compound; space group; system; method; remark; result
TaBiO5; C2/c; -; BLYP; -; computed minimum direct band gap 1.307 eV
NaGeP; R3m; -; SCAN; -; atomic volume 21.4 A^3/atom
AgZn2AlSe4; I-42m; -; r2SCAN meta-GGA; -; conduction-band effective mass 0.14 m_0
CsAcSe2; R-3m; -; PET-OMat-S (machine-learned potential); -; atomic volume 39.4 A^3/atom
GaAl2P3; I-4m2; +1% biaxial strain in the (001) plane; HSE06 hybrid DFT; -; computed minimum direct band gap 2.472 eV
MgCdSi2As4; I-4; -2.4% [110] uniaxial strain; DFT (PBEsol); doubtful; "average electronic part of the relative permittivity 11.78; static refractive index n(0) averaged over directions 3.432"
KBaBiI6; P312; -; AK13; -; computed electronic band gap 3.63 eV
InSb2O4Br; P4/mmm; -; DFT-LDA; -; formation enthalpy -1.63 eV atom⁻¹
C11b Cr2Al; I4/mmm; -; PET-OMat-S (machine-learned potential); without LO-TO splitting; highest-frequency Γ mode without LO–TO splitting 369 1/cm
La2Cu2Zn; Immm; -; BEEF-vdW; -; density of states N(E) averaged over approximately E_F ± 0.2 eV 0.872 states/eV per atom
InGa4AlSb6; P3m1; -1.5% [11-20] uniaxial strain; r2SCAN meta-GGA; without LO-TO splitting; highest-frequency Γ mode without LO–TO splitting 325 1/cm
GaAlNP; P3m1; -; HSE06 hybrid DFT; -; formation enthalpy -0.46 eV atom⁻¹
Ga3AlN2Sb2; Pmm2; -; r2SCAN meta-GGA; -; density of states N(E) averaged over approximately E_F ± 0.2 eV 0.252 states/eV per atom
K2MgZnF6; Fm-3m; -; r2SCAN meta-GGA; doubtful; directionally averaged hole effective mass (harmonic mean) 4.832 m_0
LiTi2As3; P-4m2; -; DFT (PBEsol); -; atomic volume 15.8 A^3/atom
Fe6PbSi; P4/mmm; -; PBEsol+SOC; -; magnetization M 1.45 μB per atom